| formula | space group | case | theory | remark | ΔHf [eV atom⁻¹] | measured |
|---|---|---|---|---|---|---|
| ordered Mg0.5Zn0.5Hf2N3I | I4/mmm, tetragonal | - | PET-OMat-S (machine-learned potential) | - | -1.16 | - |
| BaPtSi3 | I4mm, tetragonal | - | DFT (LDA) | doubtful: it includes the strain energy of another functional's geometry | -0.75 | - |
| AgCs2S4Ta | Fddd, orthorhombic | - | MACE-MPA-0 (machine-learned potential) | - | -1.10 | - |
| wurtzite indium monophosphide | - | - | DFT (PBE) | doubtful: it includes the strain energy of another functional's geometry | -0.20 | InP (F-43m): formation enthalpy = -88.7 kJ/mol, or -0.46 eV/atom (298 K) |
| GeSe6Sn2 | C2/m, monoclinic | - | PET-OMAD-S+D3(BJ) (machine-learned potential) | - | -0.29 | - |
| Ta2NbCo8Al | C2/m | - | DFT (PBEsol) | - | -0.30 | - |
| 3R-niobium(IV) selenide | R3m, rhombohedral | atomically thin sheet, 1 ML | DFT (LDA) | - | -0.83 | - |
| Bi3Cl4O4Y | - | atomically thin sheet | RPBE | doubtful: it includes the strain energy of another functional's geometry | -1.57 | - |
| WC-type niobium(III) nitride | P-6m2, hexagonal | - | PW91 | doubtful: it includes the strain energy of another functional's geometry | -1.20 | NbN (phase not stated): formation enthalpy = -59 kcal/mol (298 K) |
| ordered ZrTe1.5Se0.5 | - | atomically thin sheet | PW91 | doubtful: it includes the strain energy of another functional's geometry | -1.01 | - |
| ordered In0.5Ga0.5Se | Cm, monoclinic | atomically thin sheet, 1 ML | PBE+D3(BJ) | - | -0.45 | - |
| Al6As2PSb3 | Cm | - | DFT (PBE) | - | -0.30 | - |
| SnGeSi2O8 | P3 | - | rSCAN | doubtful: it includes the strain energy of another functional's geometry | -2.31 | - |
| CoScTe | F-43m, cubic | - | RPBE | doubtful: it includes the strain energy of another functional's geometry | -0.66 | - |
| Zn2Ga3AlO8 | R-3m | - | DFT (PBEsol) | - | -2.09 | - |
| AgIn3Na2S6 | C2/m, monoclinic | - | DFT (PBEsol) | - | -0.75 | - |